Computed values

Calculations on InCu7O4 (C2/m) ((001) biaxial strain, ε_∥ = -3%, ε_⊥ = 0) with MACE-MPA-0 (machine-learned potential) yield a lowest optical phonon at the zone centre (negative if imaginary) of 18.39 cm⁻¹.

Calculations on monoclinic AgO ((001) biaxial strain, ε_∥ = +1.6%, ε_⊥ = 0) with PBE yield a lowest optical phonon at the zone centre (negative if imaginary) of 50.85 cm⁻¹.